First-principles data

According to BEEF-vdW against the same structure relaxed again, zirconium germanide (Zr5Ge4) (No. 193) (compare: structure) has a BEEF-vdW energy difference, this structure minus the lower one in its trial report of 26 meV atom⁻¹.